{"compound": "ZnIn2GeN4", "space_group": "I-42m", "method": "PBE0", "calculated electronic band gap [eV]": 2.2}